When Co3O4 (Fd-3m) is calculated with WC (remark: doubtful: it includes the strain energy of another functional's geometry), the ΔE_f is -1.06 eV/atom. Experimentally, Co3O4 (Fd-3m) has a formation enthalpy of -1.33 eV/atom (298 K).
We ran PBE on WIrO4 (Pmmm) (-0.5% uniaxial strain along [100]) and found that its longest W bond length in the first coordination shell is 2.060 Å.